At the DFT (r2SCAN) level, N6 Ta3 Ti1 (#11) (face: (3 0 -1)) shows an E<sub>surf</sub> of the energetically most favourable (30−1) termination of 0.65 J m-2 and a work function Φ of the (30−1) surface (lowest-energy termination) of 5.07 eV.